Computed values

YRu2GeP in I4mm
functional: r²SCAN
σ_abs/V for a small spherical nanoparticle in water at λ = 400–700 nm: 16 μm²/μm³
σ_abs/V for a small spherical nanoparticle in water at λ = 700–1350 nm: 7.5 μm²/μm³

Ni5Ir in Cmmm
functional: r²SCAN
σ_abs/V for a small spherical nanoparticle in water at λ = 400–700 nm: 11 μm²/μm³
σ_abs/V for a small spherical nanoparticle in water at λ = 700–1350 nm: 3.0 μm²/μm³

LiTlTeS3 in Cmcm
functional: r²SCAN
σ_abs/V for a small spherical nanoparticle in water at λ = 400–700 nm: 9.7 μm²/μm³
σ_abs/V for a small spherical nanoparticle in water at λ = 700–1350 nm: 4.4 μm²/μm³

Sc2Bi in P4/nmm
functional: r²SCAN
σ_abs/V for a small spherical nanoparticle in water at λ = 400–700 nm: 13 μm²/μm³
σ_abs/V for a small spherical nanoparticle in water at λ = 700–1350 nm: 6.5 μm²/μm³

Ti2CoCu in Fm-3m
functional: r²SCAN
σ_abs/V for a small spherical nanoparticle in water at λ = 400–700 nm: 13 μm²/μm³
σ_abs/V for a small spherical nanoparticle in water at λ = 700–1350 nm: 7.3 μm²/μm³

MoPd3 in Pmmn
functional: r²SCAN
σ_abs/V for a small spherical nanoparticle in water at λ = 400–700 nm: 7.5 μm²/μm³
σ_abs/V for a small spherical nanoparticle in water at λ = 700–1350 nm: 2.7 μm²/μm³

Hf2ZnSb3 in P-4m2
functional: r²SCAN
σ_abs/V for a small spherical nanoparticle in water at λ = 400–700 nm: 12 μm²/μm³
σ_abs/V for a small spherical nanoparticle in water at λ = 700–1350 nm: 6.7 μm²/μm³

LaMg2Rh2 in P4/mbm
functional: r²SCAN
σ_abs/V for a small spherical nanoparticle in water at λ = 400–700 nm: 11 μm²/μm³
σ_abs/V for a small spherical nanoparticle in water at λ = 700–1350 nm: 5.7 μm²/μm³

Tl8Bi in I4/mmm
functional: r²SCAN
σ_abs/V for a small spherical nanoparticle in water at λ = 400–700 nm: 13 μm²/μm³
σ_abs/V for a small spherical nanoparticle in water at λ = 700–1350 nm: 2.9 μm²/μm³

Pd4Sn3 in I4/mmm
functional: r²SCAN
σ_abs/V for a small spherical nanoparticle in water at λ = 400–700 nm: 22 μm²/μm³
σ_abs/V for a small spherical nanoparticle in water at λ = 700–1350 nm: 3.7 μm²/μm³

ScZrPtGa in Amm2
functional: r²SCAN
σ_abs/V for a small spherical nanoparticle in water at λ = 400–700 nm: 17 μm²/μm³
σ_abs/V for a small spherical nanoparticle in water at λ = 700–1350 nm: 4.6 μm²/μm³

Sc6Au5 in Immm
functional: r²SCAN
σ_abs/V for a small spherical nanoparticle in water at λ = 400–700 nm: 27 μm²/μm³
σ_abs/V for a small spherical nanoparticle in water at λ = 700–1350 nm: 7.4 μm²/μm³

K4PdO4 in I4/m
functional: r²SCAN
σ_abs/V for a small spherical nanoparticle in water at λ = 400–700 nm: 7.9 μm²/μm³
σ_abs/V for a small spherical nanoparticle in water at λ = 700–1350 nm: 8.4 μm²/μm³

ScMgGaAl in Pmmm
functional: r²SCAN
σ_abs/V for a small spherical nanoparticle in water at λ = 400–700 nm: 13 μm²/μm³
σ_abs/V for a small spherical nanoparticle in water at λ = 700–1350 nm: 5.4 μm²/μm³

Zr2Ga2Al in C2/m
functional: r²SCAN
σ_abs/V for a small spherical nanoparticle in water at λ = 400–700 nm: 13 μm²/μm³
σ_abs/V for a small spherical nanoparticle in water at λ = 700–1350 nm: 5.1 μm²/μm³

Cu6AlSi in Pmm2
functional: r²SCAN
σ_abs/V for a small spherical nanoparticle in water at λ = 400–700 nm: 22 μm²/μm³
σ_abs/V for a small spherical nanoparticle in water at λ = 700–1350 nm: 2.2 μm²/μm³

HfPt6Al in P4/mmm
functional: r²SCAN
σ_abs/V for a small spherical nanoparticle in water at λ = 400–700 nm: 8.6 μm²/μm³
σ_abs/V for a small spherical nanoparticle in water at λ = 700–1350 nm: 2.8 μm²/μm³

La4CTe2S in P2/m
functional: r2SCAN+rVV10
σ_abs/V for a small spherical nanoparticle in water at λ = 400–700 nm: 11 μm²/μm³
σ_abs/V for a small spherical nanoparticle in water at λ = 700–1350 nm: 12 μm²/μm³

Sc3Cu2Zn3 in P-62m
functional: r²SCAN
σ_abs/V for a small spherical nanoparticle in water at λ = 400–700 nm: 25 μm²/μm³
σ_abs/V for a small spherical nanoparticle in water at λ = 700–1350 nm: 5.5 μm²/μm³

Y2Rh5B2Sb in P4/mbm
functional: r²SCAN
σ_abs/V for a small spherical nanoparticle in water at λ = 400–700 nm: 14 μm²/μm³
σ_abs/V for a small spherical nanoparticle in water at λ = 700–1350 nm: 5.9 μm²/μm³

CaPdSn2 in P2_1/m
functional: r²SCAN
σ_abs/V for a small spherical nanoparticle in water at λ = 400–700 nm: 20 μm²/μm³
σ_abs/V for a small spherical nanoparticle in water at λ = 700–1350 nm: 8.5 μm²/μm³

Y6GeSi2S3 in C2/m
functional: r²SCAN
σ_abs/V for a small spherical nanoparticle in water at λ = 400–700 nm: 17 μm²/μm³
σ_abs/V for a small spherical nanoparticle in water at λ = 700–1350 nm: 7.7 μm²/μm³

BaCaZn2Ge2 in P-3m1
functional: r²SCAN
σ_abs/V for a small spherical nanoparticle in water at λ = 400–700 nm: 16 μm²/μm³
σ_abs/V for a small spherical nanoparticle in water at λ = 700–1350 nm: 2.7 μm²/μm³

Ta2Pt9Al in P4/mmm
functional: r²SCAN
σ_abs/V for a small spherical nanoparticle in water at λ = 400–700 nm: 6.9 μm²/μm³
σ_abs/V for a small spherical nanoparticle in water at λ = 700–1350 nm: 3.1 μm²/μm³